zinc-blende GaAs, Ga–Te defect pair (Ga_As–Te_As), charge -1, atom: Te with 4 Ga at 2.64 to 2.74 Å, part of the defect
functional: PBEsol ΔSCF on r2SCAN geometries
remark: such values missed their lab check, which had only other elements; one k-point can split like atoms by about 0.3 eV
ΔE_B(Te 3d) relative to Te_As (q = +1): -0.54 eV

c-Si, interstitial Co (Co_i), q = +1, 2 unpaired spins, without phonon-carrier scattering
functional: PBEsol (partly with r2SCAN force constants) + T-matrix and Boltzmann transport
remark: the same calculation in r2SCAN missed its lab check on dopants that give free carriers; leaves out scattering by the defect's spin or reorientation; sensitive to a small gap between the defect's levels
critical defect concentration for a 10% drop in κ_L at 300 K: 5.7e+18 cm⁻³
critical defect concentration for a 50% drop in κ_L at 300 K: 1.4e+20 cm⁻³

clean (100) surface of TiN, F atom (bonded to C, and to Ti of the surface) of intact adsorbed CH3F, surface concentration Γ = 0.86 nm⁻²
functional: PBEsol ΔSCF on r2SCAN+rVV10 geometries
remark: not checked against measurements
F 1s binding energy shift relative to F bonded to C in gas-phase CH3F (work function of the adsorbate-free surface added): -2.23 eV

water attack on cluster-modeled InSb (In(OH)2(H2O)-SbH2) with In-Sb bond rupture in aqueous solution, neat H₂O, hydrolytic route, 3 added explicit H₂O
functional: r2SCAN-D4/SMD//B3LYP-D4
remark: this method missed its lab check; B3LYP-D4 and ωB97M-V disagree, so the saddle may be misplaced; the metal has fewer neighbors than in many solids, so may react far more easily than its film; the metal may hold too few waters; ωB97M-V's barriers on metals are below measured ones
log10 k (Eyring, per bond, k in s⁻¹, 25 °C, pure water): -7.4

θ-Al2O3 (space group C2/m, monoclinic), interstitial In (In_i), in the lowest-energy configuration along its migration path
functional: r²SCAN
remark: a rival form or path lies close; not checked against measurements
relaxation volume in charge state +1 with the Fermi level at the valence band maximum: 29.0 Å^3
Ω_rel for q = +1 with E_F at the conduction-band minimum: 36.2 Å^3

baddeleyite (ZrO2), F–F defect pair (F_O–F_i), net charge +1, electron spin 1/2, host O site with 3 bonds to Zr averaging 2.09 Å, symmetry close to C1
functional: HSE
N↑ − N↓ summed over all F atoms: 0.13 electrons
N↑ − N↓ summed over all O atoms: 0.91 electrons
N↑ − N↓ summed over all Zr atoms: -0.03 electrons

isolated Cs atom on free-standing monolayer 1H-MoS2 containing a tilt grain boundary of misorientation angle 21.8° made of 5- and 7-membered rings with S-S homoelemental bonds, adsorption geometry, 120-atom sheet under periodic boundary conditions
functional: r2SCAN+rVV10
remark: the cell has a second, opposite boundary; the spin state depends on the k-mesh
E_HOMO vs. vacuum level on the side with the atom: -4.73 eV
LUMO level, with the atom-side vacuum level as zero: -4.67 eV

amorphous indium-gallium oxide (1:5 In:Ga), O atom (bonded to 1 In and 3 Ga; to 1 In and 2 Ga without the defect; 2.28 Å from the defect) at an O vacancy (charge 0; the missing O was bonded to 3 Ga; nearest metals Ga at 1.4 Å, Ga at 1.8 Å, Ga at 2.2 Å, Ga at 3.4 Å and Ga at 3.4 Å)
functional: HSE06 on r2SCAN geometries
remark: such values missed their lab check; a learned potential made the glass
¹⁷O C_Q: -3.56 MHz

dissociation of adsorbed AlHF into AlH* and F* on Al-terminated ZrAl3(110) (D0₂₃ structure)
functional: harmonic transition-state theory on optB88-vdW//rev-vdW-DF2
remark: the same calculation in rev-vdW-DF2 missed its lab check on barriers
log10 k_f(200 °C) in s⁻¹: 8.5
log10 k_f(300 °C) in s⁻¹: 9.3
log10 k_f(400 °C) in s⁻¹: 9.9
log10 k_b (s⁻¹ per site, unit coverages) at 300 °C: 10.6

monoclinic HfO2, Ti–Li defect pair (Ti_Hf–Li_i), ground-state structure at each charge state q
functional: r²SCAN
remark: not checked against measurements
algebraically smallest eigenvalue of P_ij, the elastic dipole tensor, in the +1 charge state with E_F at the valence-band edge (positive if the crystal expands): -10.0 eV
elastic dipole P_mid (intermediate eigenvalue, positive for outward expansion of the crystal), charge +1, E_F = VBM: -1.6 eV
maximum eigenvalue of the elastic dipole tensor P_ij for q = +1 and E_F = E_VBM (positive = expansive): 1.1 eV

HfZrO4 (space group Pc), interstitial O, polar orthorhombic phase, Hf and Zr in alternate (001) planes, charge -2, C1 symmetry, atom: the defect's O, with 3 Zr, 1 Hf and 5 O as neighbours
functional: r²SCAN
highest single-atom vibrational wavenumber with all other atoms frozen: 636 1/cm
Einstein wavenumber along the intermediate principal axis (all other atoms fixed): 568 1/cm
Einstein wavenumber along the softest principal axis (all other atoms fixed): 418 1/cm

antiferrodistortive TiSrO3, vanadium at the Ti position, charge -1, spin 1, about C1 symmetry, nucleus: Ti with 6 O at 1.84 to 2.04 Å, 3.85 Å from the atom with the most spin
functional: HSE
remark: hardly checked against measurements for such a metal; some of the distortion may be the host's own
isotropic part of the ⁴⁷Ti hyperfine tensor: 1.22 MHz
dipolar hyperfine constant T for ⁴⁷Ti (A∥ = a_iso + 2T): -0.11 MHz

intermediate in the gas-phase formation of RhH(GeH3)Cl3 from RhCl3 and GeH4 via oxidative addition, on the singlet surface, new bonds made with the old ones still present
functional: ωB97X-D3(BJ)
net charge of the first reactant fragment from Hirshfeld population analysis: -0.12 e

surface reaction Ta(NH2)I3(ads) + H(ads) → Ta(NH2)I2(ads) + HI(ads) on N-terminated ε-TaN(10-11)
functional: optB88-vdW//rev-vdW-DF2
remark: this method puts whole depositions too far uphill
reaction energy for separately adsorbed reactants and products: 2.00 eV

amorphous gallium-zinc oxide (2:1 Ga:Zn), O atom (bonded to 2 Ga and 1 Zn; 3.90 Å from the defect) at interstitial H (charge -1; as H on metal; nearest metals Ga at 1.7 Å, Zn at 1.8 Å, Ga at 2.2 Å, Zn at 3.0 Å and Ga at 3.1 Å)
functional: LAK on r2SCAN geometries
remark: such values missed their lab check; a learned potential made the glass; usually not the lowest form at this charge; the sign means little, as η is near 1
¹⁷O C_Q: -4.39 MHz

uncovered (111) face of nickel, band of the symmetric Ni-Mo stretch of Mo bonded to Cl, three Ni and two O (mixed with the motion of the slab's own bonds; one mode per cell) at the reacting site after the step MoO2Cl2 → MoO2Cl* + Cl*, slab model with a cell area of 0.8 nm²
functional: GGA-PBEsol
remark: not checked against measurements; the product may have lower forms
infrared intensity per cell for polarization perpendicular to the surface: 0.5 km/mol